DFT results

Within r²SCAN, ScAg2Ga2 in I4/mmm is found to have a lowest ω$_{opt}$(Γ) (< 0 if imaginary) of 81.51 cm^-1.

W$_3$MoSi$_8$ in P4/mmm was studied in PET-OMAD-S (machine-learned potential), where its lowest ω$_{opt}$(Γ) (< 0 if imaginary) equals 84.06 cm^-1.

AlBAs$_2$ in P$\bar{4}$m2 (+1.5% biaxial strain in the (001) plane) was studied in r²SCAN, where its lowest ω$_{opt}$(Γ) (< 0 if imaginary) equals 86.91 cm^-1.

C$_2$Cl$_4$S$_2$ in P2$_1$/c was studied in r2SCAN+D3(BJ), where its lowest ω$_{opt}$(Γ) (< 0 if imaginary) equals 13.23 cm^-1.

Within MACE-MPA-0 (machine-learned potential), Mo2CrMn3 in R-3m (+1% biaxial strain in the (0001) plane) is found to have a lowest ω$_{opt}$(Γ) (< 0 if imaginary) of 45.91 cm^-1.

Within r²SCAN, RbClF2 in R-3m (on the lattice of CsClF2) is found to have a lowest ω$_{opt}$(Γ) (< 0 if imaginary) of 48.85 cm^-1, a direction-averaged optical dielectric constant of 1.877, a directionally averaged long-wavelength refractive index of 1.370 and a n$_e$ − n$_o$ of 0.212.

Within SevenNet-l3i5 (machine-learned potential), Ba$_2$CuO$_2$F$_2$ in I4/mmm is found to have a lowest ω$_{opt}$(Γ) (< 0 if imaginary) of 81.65 cm^-1.

Within r²SCAN, GaPSSe3 in P1 (+1.5% biaxial strain in the (001) plane) is found to have a lowest ω$_{opt}$(Γ) (< 0 if imaginary) of 59.69 cm^-1, a direction-averaged optical dielectric constant of 5.960 and a directionally averaged long-wavelength refractive index of 2.441.

Within N12, rock-salt calcium oxide (-1.6% biaxial strain in the (111) plane) is found to have a lowest ω$_{opt}$(Γ) (< 0 if imaginary) of 282.5 cm^-1, a direction-averaged optical dielectric constant of 3.705, a directionally averaged long-wavelength refractive index of 1.925 and a n$_e$ − n$_o$ of 0.013. In the lab, unstrained CaO (NaCl type, Fm-3m) shows an electronic permittivity of 3.28. In the lab, unstrained CaO (lime, cubic, Fm-3m) shows a refractive index of 1.837 (at 589 nm).

Within r²SCAN, MgGa$_2$GeO$_6$ in R3 (on the lattice of MgGa2SnO6) is found to have a lowest ω$_{opt}$(Γ) (< 0 if imaginary) of 146.4 cm^-1, a direction-averaged optical dielectric constant of 3.924, a directionally averaged long-wavelength refractive index of 1.981 and a n$_e$ − n$_o$ of -0.032.

Within PET-OMAD-S (machine-learned potential), CsKScBiSe$_4$ in P2/m is found to have a lowest ω$_{opt}$(Γ) (< 0 if imaginary) of 42.24 cm^-1.

Al$_5$B$_2$P$_2$Sb$_5$ in R3m was studied in PET-MAD-S 1.6 (machine-learned potential), where its lowest ω$_{opt}$(Γ) (< 0 if imaginary) equals 33.22 cm^-1.

KNaSrSn in F$\bar{4}$3m was studied in PBEsol, where its lowest ω$_{opt}$(Γ) (< 0 if imaginary) equals 86.76 cm^-1.

NaLaHgBr$_6$ in P312 (at 1 GPa) was studied in HSE06, where its lowest ω$_{opt}$(Γ) (< 0 if imaginary) equals 17.87 cm^-1.

Within r2SCAN+D3(BJ), C$_3$BrN in P2$_1$/m (remark: doubtful: it relaxed to a cell whose proportions differ from the given one's by over 8%) is found to have a lowest ω$_{opt}$(Γ) (< 0 if imaginary) of 39.63 cm^-1.

HfRhNiSn in F$\bar{4}$3m was studied in HISS, where its lowest ω$_{opt}$(Γ) (< 0 if imaginary) equals 60.52 cm^-1.

LiAgPb$_2$I$_6$ in R3 (at 4 GPa) was studied in PBEsol, where its lowest ω$_{opt}$(Γ) (< 0 if imaginary) equals 32.36 cm^-1, its direction-averaged optical dielectric constant equals 7.381 and its directionally averaged long-wavelength refractive index equals 2.717.

Within PET-OMAD-S+D3(BJ) (machine-learned potential), montroydite (HgO) in Pnma (+3.38% shear strain between [100] and [001]) is found to have a lowest ω$_{opt}$(Γ) (< 0 if imaginary) of 38.13 cm^-1.

Within MEAM (force field), L12 TiPd$_3$ (+1.5% biaxial strain in the (111) plane, other dimensions held) is found to have a lowest ω$_{opt}$(Γ) (< 0 if imaginary) of 121.9 cm^-1.

Within PBEsol, Ag2Zn2In2TeSe5 in P1 is found to have a lowest ω$_{opt}$(Γ) (< 0 if imaginary) of 33.01 cm^-1.

Within PBEsol, Zn$_5$S$_2$Se$_3$ in Imm2 (+2.4% uniaxial strain along [010], other dimensions held) is found to have a lowest ω$_{opt}$(Γ) (< 0 if imaginary) of 56.69 cm^-1, a direction-averaged optical dielectric constant of 6.926 and a directionally averaged long-wavelength refractive index of 2.632.

Li2HgSnSeTe3 in Cm (+0.8% uniaxial strain along [010]) was studied in PET-OMat-S (machine-learned potential), where its lowest ω$_{opt}$(Γ) (< 0 if imaginary) equals 31.75 cm^-1.

Within r²SCAN, Ba$_2$Sc$_2$O$_5$ in P4/mmm (at 3 GPa) is found to have a lowest ω$_{opt}$(Γ) (< 0 if imaginary) of 89.74 cm^-1.

ScTaAl$_4$ in F$\bar{4}$3m was studied in vdW-DF-cx, where its lowest ω$_{opt}$(Γ) (< 0 if imaginary) equals 131.1 cm^-1.